Computed values

Calculations on Cd5Ag (P4/mmm, no. 123) with optB88-vdW yield a DOS near EF (about ±0.2 eV) of 0.384 states/eV per atom.
With HSE, we obtain for Zr2W (C2/m) a DOS near EF (about ±0.2 eV) of 1.013 states/eV per atom.
Calculations on Pb3GeSn2 (P3m1, no. 156) with WC yield a DOS near EF (about ±0.2 eV) of 0.199 states/eV per atom.
With HSE, we obtain for In3Sc2Os (P4/mmm) a DOS near EF (about ±0.2 eV) of 0.353 states/eV per atom.
Calculations on Ru2CuAl (Fm-3m) with OFR2 yield a DOS near EF (about ±0.2 eV) of 1.204 states/eV per atom and a ⟨vF⟩ of 3.590 10⁵ m/s.
Calculations on Ta2Ti3Mn (R-3m, no. 166) with GGA-PBEsol yield a DOS near EF (about ±0.2 eV) of 0.843 states/eV per atom.
Calculations on ZrNiSi2 (P4/nmm, no. 129) (in the TiNiSi2 lattice) with r²SCAN yield a DOS near EF (about ±0.2 eV) of 0.543 states/eV per atom.
With DFT-LDA, we obtain for rock-salt HfN (Fm-3m) (+1% biaxial strain in the (111) plane) a DOS near EF (about ±0.2 eV) of 0.292 states/eV per atom, a ⟨vF⟩ of 11.10 10⁵ m/s, an energy relative to the unstrained structure of 3.362 meV/atom and a mean in-plane stress (negative in compression) of 4.950 GPa.
Calculations on cubic ReO3 (external pressure of 12 GPa) with WC yield a DOS near EF (about ±0.2 eV) of 0.200 states/eV per atom and a ⟨vF⟩ of 9.367 10⁵ m/s.
With HSE, we obtain for Mo2GaC (R3m) a DOS near EF (about ±0.2 eV) of 0.361 states/eV per atom and a ⟨vF⟩ of 5.960 10⁵ m/s.
With HSE, we obtain for Zr4B2SbS (P-6m2) a DOS near EF (about ±0.2 eV) of 0.318 states/eV per atom.
With BLYP, we obtain for Mg2CoSn (P6_3/mmc, no. 194) (-2% uniaxial strain parallel to [11-20]) a DOS near EF (about ±0.2 eV) of 0.535 states/eV per atom.